Computed values

formula, symmetry, case, method, remark, result, observed
Te₂As₂Se, -, "Sc incorporated on the Te sublattice in a sheet, 1 in every 24 substituted", r2SCAN, "doubtful: the cells may differ in a second way, such as a distortion that only some of them made, so their differences needn't come from the stated change", calculated largest energy gap near the Fermi level 0.871 eV, -
GaAl₂PSb₂, "Cm, no. 8", -, HSE06, "doubtful: the k-points may have missed a band edge, or a crossing of bands", calculated largest energy gap near the Fermi level 1.257 eV; calculated energy of the lowest unoccupied state relative to the highest occupied state 1.257 eV, -
kawazulite (Bi₂Te₂Se), -, "Sc incorporated on the Bi sublattice, 1 in every 14 substituted", rVV10, -, calculated largest energy gap near the Fermi level 0.428 eV; calculated energy of the lowest unoccupied state relative to the highest occupied state 0.428 eV, Bi2Te2Se (R-3m): band gap = 0.3 eV (n-type)
La₃NbO₇, "C222₁, no. 20", "Sn incorporated on the Nb sublattice, 1 in every 4 substituted", HSE06, -, calculated largest energy gap near the Fermi level 2.918 eV; calculated energy of the lowest unoccupied state relative to the highest occupied state 1.944 eV; total spin magnetic moment of the cell 1 μB; largest local magnetic moment (spin contribution) 0.479 μB, undoped La3NbO7 (phase not stated): band gap = 3.9 eV (powder)
Cs2Na3LiAs2, Pm, -, r2SCAN, -, calculated largest energy gap near the Fermi level 0.707 eV; calculated energy of the lowest unoccupied state relative to the highest occupied state 0.707 eV, -
RbKAgP, "Amm2, no. 38", "neutral P-on-Ag antisite, 32-atom supercell", HSE06, -, calculated largest energy gap near the Fermi level 1.215 eV; calculated energy of the lowest unoccupied state relative to the highest occupied state 1.215 eV, -
MgZn4S3Te2, Cm, "neutral Te vacancy (next to 1 Mg and 3 Zn), 30-atom cell", LDA, -, calculated largest energy gap near the Fermi level 0.391 eV; calculated energy of the lowest unoccupied state relative to the highest occupied state 0.391 eV, -
Ca₂AgZn₂P₃, "P6₃/mmc, no. 194", -, SOGGA11-X, doubtful, calculated largest energy gap near the Fermi level 1.825 eV; calculated energy of the lowest unoccupied state relative to the highest occupied state 1.825 eV, -
Hf₂ZrSn₂S₁₀, "Cm, no. 8", "neutral Zr-on-Sn antisite (site 2 of 2), 30-atom supercell", r2SCAN+D3(BJ), -, calculated largest energy gap near the Fermi level 0.766 eV; calculated energy of the lowest unoccupied state relative to the highest occupied state 0.766 eV, -
InGa₄AlP₆, "C2, no. 5", "B incorporated on the Ga sublattice (site 1 of 4), 1 in every 12 substituted", HISS, -, calculated largest energy gap near the Fermi level 2.466 eV; calculated energy of the lowest unoccupied state relative to the highest occupied state 2.466 eV, -
W₂SSe₃, "Pmm2, no. 25", "As incorporated on the Se sublattice (site 1 of 3), 1 in every 12 substituted", LDA, "doubtful: the moment doesn't fit the electron count, so bands are partly filled on this k-mesh", calculated largest energy gap near the Fermi level 0.599 eV; calculated energy of the lowest unoccupied state relative to the highest occupied state 0.000 eV, -
Cd₅ZnTe₆, "Pm, no. 6", "neutral missing Cd atom (site 4 of 5), 24-atom supercell", r2SCAN, -, calculated largest energy gap near the Fermi level 1.281 eV; calculated energy of the lowest unoccupied state relative to the highest occupied state 0.000 eV, -
FePSe, "P2₁/c, no. 14", "neutral missing Fe atom, 48-atom supercell", HSE06, -, calculated largest energy gap near the Fermi level 0.789 eV, -
CaGe₂O₅, "P-1, no. 2", "Re incorporated on the Ge sublattice (site 1 of 3), 1 in every 8 substituted", HSE06, -, calculated largest energy gap near the Fermi level 2.329 eV; calculated energy of the lowest unoccupied state relative to the highest occupied state 2.329 eV; total spin magnetic moment of the cell 3 μB, -
β-cristobalite silica, "I-42d, no. 122", "Te incorporated on the Si sublattice, 1 in every 8 substituted", PBEsol, -, calculated largest energy gap near the Fermi level 3.999 eV; calculated energy of the lowest unoccupied state relative to the highest occupied state 3.999 eV, undoped SiO2 (phase not stated): band gap = 9.0 eV (indirect)
Ca₂MnSbO₆, "P2₁/m, no. 11", "Cd incorporated on the Mn sublattice, 1 in every 4 substituted", r2SCAN+rVV10, not the ground state, calculated largest energy gap near the Fermi level 0.272 eV; calculated energy of the lowest unoccupied state relative to the highest occupied state 0.000 eV, -
Ba₃VO₆, "Cmc2₁, no. 36", "Cs incorporated on the Ba sublattice (7-fold site), 16.7% Cs-doped", HSE06, doubtful, calculated largest energy gap near the Fermi level 2.315 eV, -
CsYIn₂Br₆, "R3, no. 146", "I incorporated on the Br sublattice (site 1 of 2), 1 in every 18 substituted", HSE06, -, calculated largest energy gap near the Fermi level 3.477 eV; calculated energy of the lowest unoccupied state relative to the highest occupied state 3.477 eV, -
BaSr₃Sb₂O, "I4mm, no. 107", "N incorporated on the O sublattice, 1 in every 5 substituted", LDA, -, calculated largest energy gap near the Fermi level 0.955 eV; calculated energy of the lowest unoccupied state relative to the highest occupied state 0.000 eV, -
silicon monosulfide, -, "neutral S-on-Si antisite in a sheet, 48-atom supercell", HSE06, -, calculated largest energy gap near the Fermi level 0.910 eV; calculated energy of the lowest unoccupied state relative to the highest occupied state 0.000 eV, -
ilmenite-type zinc metagermanate, "R-3, no. 148", -, HISS, -, calculated largest energy gap near the Fermi level 5.572 eV; calculated energy of the lowest unoccupied state relative to the highest occupied state 5.572 eV, -
γ-copper molybdate, "P-1, no. 2", "N incorporated on the O sublattice (site 6 of 12), 1 in every 24 substituted", GW (G0W0 from r2SCAN), doubtful, calculated largest energy gap near the Fermi level 1.212 eV, -
SrCaPb, Pnma, -, BEEF-vdW, -, calculated largest energy gap near the Fermi level 0.201 eV; calculated energy of the lowest unoccupied state relative to the highest occupied state 0.201 eV, -
Cs₄RbCuO₂Se, "P4/mmm, no. 123", "K incorporated on the Rb sublattice, 1 in every 4 substituted", r2SCANh, -, calculated largest energy gap near the Fermi level 1.816 eV; calculated energy of the lowest unoccupied state relative to the highest occupied state 1.816 eV, -